Computed values

crystal, symmetry, case, method, remark, result, experiment
ScNi₅Al₄(110) surface, P4/mmm, thickness t = 6.1 Å, r2SCAN, -, average nearest-neighbor distance ⟨d_NN⟩ 2.442 Å; film thickness (nucleus to nucleus) 4.695 Å; minimum interatomic distance 2.331 Å, -
Al5As3Sb2, Cm, "Te substituting for Sb (site 1 of 2), 1 in 6", HSE06, doubtful: it includes the strain energy of another functional's geometry, energy of substitution 0.66 eV, -
Ti₂SnO₆, P3̄1m, -, SevenNet-0 (machine-learned potential), -, volume 11.1 Å³/atom, -
Bi₃Te₂Se₂(110) surface, C2/m, thickness t = 12.5 Å, r2SCAN+SOC, -, vacuum work function 4.30 eV, -
CaIn2O4, Cmcm, "neutral O vacancy (next to 2 Ca and 3 In), 28-atom cell", DD-RSH-CAM, -, computed HOMO-LUMO energy gap ΔE_HL 2.267 eV, -
V₂GaC MAX phase, -, "substitutional Mo impurity at the vanadium site, 1-in-16 replacement", r2SCAN+rVV10, -, "near-Fermi-level density of states (DOS, window half-width ≈ 0.4 eV) 0.554 states/eV per atom", -
Ba2AgO3, Immm, "C substituting for O (next to 2 Ag), 1 in 15", r2SCAN+D3(BJ), -, "near-Fermi-level density of states (DOS, window half-width ≈ 0.4 eV) 0.247 states/eV per atom", -
MgRh₃B, Pm3̄m, -, PBEsol, -, Poisson's ratio (Hill) 0.269, -
TaMo₂B₂, P4/mbm, "substitutional C impurity at the B site, 1-in-12 replacement", PBEsol, -, "near-Fermi-level density of states (DOS, window half-width ≈ 0.4 eV) 0.479 states/eV per atom", -
In₃GaAs₄, P4̄m2, "substitutional Zn impurity at the In site (site 3 of 3), 1-in-12 replacement", r2SCAN, doubtful, total spin moment m_s of the cell 0.472 μB; maximum site-projected spin moment 0.058 μB, -
MgHg₃ZnTe₅, R3m, -, r2SCAN+D3(BJ), doubtful: it includes the strain energy of another functional's geometry, E_form -0.40 eV/atom, -
Ni₄ZnO₅(001) surface, Immm, thickness t = 7.3 Å, PBEsol, not the ground state, "near-Fermi-level density of states (DOS, window half-width ≈ 0.2 eV) 0.646 states/eV per atom; DOS spin polarization near E_F -26.76 %; maximum site-projected spin moment 1.278 μB", -
MgBe₂Zn₂S₅, R3m, -, HSE06, -, computed min. direct gap 3.978 eV; hole effective mass (harmonic mean over directions) 0.546 m_0, -
Ni₂Sn₃(0001) surface, P6₃/mmc, thickness t = 6.2 Å, r2SCAN, doubtful, vacuum work function 3.90 eV, -
TaMoSSe₃, P3m1, "substitutional Sb impurity at the S site (next to 3 Mo), 1-in-6 replacement", r2SCAN+D3(BJ), -, lattice parameter a 3.362 Å; length of lattice vector c 25.57 Å; mean distance between the dopant and its 3 nearest neighbours 2.743 Å; relative change in volume per atom 1.139 %, -
Ag₅Cu, P4/mmm, -, r2SCAN, -, "near-Fermi-level density of states (DOS, window half-width ≈ 0.4 eV) 0.262 states/eV per atom", -
SnNi₂Se₂S, C2/m, -, HSE06, doubtful: it relaxed to a cell whose proportions differ from the given one's by over 8%, volume 19.3 Å³/atom, -
Rh₃CuZn₂, -, "thin (010)-oriented layer, ~13 Å thick ({110} of the parent cubic lattice)", HSE06, -, "near-Fermi-level density of states (DOS, window half-width ≈ 0.2 eV) 0.564 states/eV per atom", -
Zn₂Ge₂P₃As, C2, -, HSE06, -, volume 20.7 Å³/atom, -
PdAu₂Al₆, Immm, -, LDA, -, computed band-gap energy 0.00 eV, -
WPt₂, Immm, "substitutional Al impurity at the Pt site, 1-in-18 replacement", HSE06, -, "near-Fermi-level density of states (DOS, window half-width ≈ 0.4 eV) 0.415 states/eV per atom", -
MgScAu2, -, "(110) film, about 9 Å thick", HSE06, -, computed band-gap energy 0.00 eV, -
Cu₂Ge₃O₈, C2/m, -, PBEsol+U, not the ground state, maximum site-projected spin moment 0.687 μB, -
Hf₄ZrAl, P6̄, -, PET-OMAD-S (machine-learned potential), -, VRH shear modulus G 50.41 GPa; polycrystalline Young's modulus (Hill) 129.4 GPa; highest Gamma-point phonon wavenumber of the calculated cell 259.6 cm-1; formation energy referenced to the P6̄2m phases of Hf₅Al and Zr₅Al -4.803 meV/atom; Poisson's ratio (Hill) 0.283; v_L (polycrystal) 3.880 km/s, -
Cd₂Zn₃S₃Se₂(100) surface, Imm2, thickness t = 4.0 Å, PBEsol, -, ionisation energy 5.80 eV, -
TiCu₅In₂, P4/mmm, -, optPBE-vdW, -, "near-Fermi-level density of states (DOS, window half-width ≈ 0.4 eV) 0.436 states/eV per atom", -
V3Al, Pm-3n, "Nb substituting for Al, 25% Nb", WC, -, "near-Fermi-level density of states (DOS, window half-width ≈ 0.4 eV) 1.304 states/eV per atom", -
Ga₃AlP₂Sb₂(112̄0) surface, P3m1, thickness t = 6.1 Å, HSE06, -, ionisation energy 5.45 eV, -
CsNaHgTe₂(100) surface, I4̄m2, thickness t = 7.1 Å, HSE06, -, average nearest-neighbor distance ⟨d_NN⟩ 3.040 Å; film thickness (nucleus to nucleus) 5.955 Å; minimum interatomic distance 2.749 Å, -
CdZn₂STe₂, I4̄m2, "neutral Cd-on-Zn antisite defect, 30-atom supercell, elemental reference states", MACE-MPA-0 (machine-learned potential), -, formation energy 0.04 eV, -
PtAu₅Ag₄(110) surface, P4/mmm, thickness t = 8.1 Å, N12, doubtful: it includes the strain energy of another functional's geometry, specific surface energy 1.11 J/m^2, -
ZnMoO₄, P2₁/c, "substitutional Nb impurity at the Mo site, 1-in-4 replacement", HSE06, -, computed largest energy gap near the Fermi level 4.675 eV; computed HOMO-LUMO energy gap ΔE_HL 0.736 eV; total spin moment m_s of the cell 1 μB; maximum site-projected spin moment 0.412 μB, "undoped ZnMoO4 (wolframite, P2/c): band gap 3.22 eV"